Calculations on neutral interstitial Mn in tetragonal CMn2Na2S in P4mm, no. 99 (24-site supercell, all Δμ = 0 relative to the elemental phases) with GGA-PBE (remark: doubtful: it includes the strain energy of another functional's geometry) yield a defect formation enthalpy ΔHf of 0.47 eV. Calculations on the (001) face of germanium (Ge) (8.6 Å thick hydrogen-passivated film) with GGA-PBEsol yield an electron affinity (EA) of 3.70 eV.